Calculated properties

formula  case  theory  remark  result
substitutional W on the Ta site in amorphous Ir₄₅Ta₅₅  unweighted average over sites  RPBE on r2SCAN geometries  not checked against measurements; a learned potential made the glass; only 2 sites gave a value; sites were chosen for an easy hop of the host's atom  Eb(solute–V_Ta), neighbouring pair, positive for attraction -0.52 eV; vacancy exchange barrier with a neighboring Ta vacancy 0.97 eV
substitutional Pt on the Ta site in amorphous Ta₅₀Si₂₀N₃₀  unweighted average over sites  PBEsol on r2SCAN geometries  not checked against measurements; a learned potential made the glass; some hops differ from the host atom's; sites were chosen for an easy hop of the host's atom  Eb(solute–V_Ta), neighbouring pair, positive for attraction 0.11 eV; activation energy of the vacancy hop relative to that of Ta itself (difference in barriers minus vacancy binding) -1.08 eV
substitutional W on the Ta site in amorphous TaC  unweighted average over sites  r2SCAN  not checked against measurements; a learned potential made the glass; sites were chosen for an easy hop of the host's atom  Eb(solute–V_Ta), neighbouring pair, positive for attraction -0.14 eV; vacancy exchange barrier with a neighboring Ta vacancy 1.60 eV; activation energy of the vacancy hop relative to that of Ta itself (difference in barriers minus vacancy binding) 0.31 eV
substitutional Mg on the Ta site in amorphous Ru₃₇Ta₃₇N₂₆  unweighted average over sites  PBEsol on r2SCAN geometries  not checked against measurements; a learned potential made the glass; only 2 sites gave a value; sites were chosen for an easy hop of the host's atom  Eb(solute–V_Ta), neighbouring pair, positive for attraction -0.03 eV; vacancy exchange barrier with a neighboring Ta vacancy 0.53 eV; activation energy of the vacancy hop relative to that of Ta itself (difference in barriers minus vacancy binding) -1.00 eV
Ti on Ta's site in amorphous Ta50C25N25  mean over sites  r2SCAN  not checked against measurements; a learned potential made the glass; sites were chosen for an easy hop of the host's atom  Eb(solute–V_Ta), neighbouring pair, positive for attraction -0.14 eV; vacancy exchange barrier with a neighboring Ta vacancy 0.79 eV; activation energy of the vacancy hop relative to that of Ta itself (difference in barriers minus vacancy binding) -0.42 eV
substitutional Si on the Ta site in amorphous Ta₇₅Si₂₅  unweighted average over sites  PBEsol on r2SCAN geometries  not checked against measurements; a learned potential made the glass; sites were chosen for an easy hop of the host's atom  Eb(solute–V_Ta), neighbouring pair, positive for attraction 0.04 eV; vacancy exchange barrier with a neighboring Ta vacancy 0.34 eV; activation energy of the vacancy hop relative to that of Ta itself (difference in barriers minus vacancy binding) -0.02 eV
substitutional Al on the Ta site in amorphous Ta₇₅Si₂₅  unweighted average over sites  RPBE on r2SCAN geometries  not checked against measurements; a learned potential made the glass; sites were chosen for an easy hop of the host's atom  Eb(solute–V_Ta), neighbouring pair, positive for attraction 0.08 eV; vacancy exchange barrier with a neighboring Ta vacancy 0.33 eV; activation energy of the vacancy hop relative to that of Ta itself (difference in barriers minus vacancy binding) -0.23 eV
substitutional Zr on the Ta site in amorphous TaN  unweighted average over sites  r2SCAN  not checked against measurements; a learned potential made the glass; sites were chosen for an easy hop of the host's atom  Eb(solute–V_Ta), neighbouring pair, positive for attraction 0.21 eV; activation energy of the vacancy hop relative to that of Ta itself (difference in barriers minus vacancy binding) -0.64 eV
substitutional Ir on the Ta site in amorphous Ru₅₀Ta₅₀  unweighted average over sites  r2SCAN  not checked against measurements; a learned potential made the glass; only 1 site gave a value; sites were chosen for an easy hop of the host's atom  Eb(solute–V_Ta), neighbouring pair, positive for attraction 0.03 eV
B on Ta's site in amorphous Ta50Si20N30  mean over sites  RPBE on r2SCAN geometries  not checked against measurements; a learned potential made the glass; some hops differ from the host atom's; sites were chosen for an easy hop of the host's atom  Eb(solute–V_Ta), neighbouring pair, positive for attraction -0.10 eV; activation energy of the vacancy hop relative to that of Ta itself (difference in barriers minus vacancy binding) -0.70 eV
Ru on Ta's site in amorphous Ta75Si25  mean over sites  r2SCAN  not checked against measurements; a learned potential made the glass; sites were chosen for an easy hop of the host's atom  Eb(solute–V_Ta), neighbouring pair, positive for attraction -0.02 eV; vacancy exchange barrier with a neighboring Ta vacancy 1.22 eV; activation energy of the vacancy hop relative to that of Ta itself (difference in barriers minus vacancy binding) 0.76 eV
Zr on Ta's site in amorphous Ta4N5  mean over sites  PBEsol on r2SCAN geometries  not checked against measurements; a learned potential made the glass; sites were chosen for an easy hop of the host's atom  Eb(solute–V_Ta), neighbouring pair, positive for attraction 0.11 eV; vacancy exchange barrier with a neighboring Ta vacancy 0.93 eV; activation energy of the vacancy hop relative to that of Ta itself (difference in barriers minus vacancy binding) -0.21 eV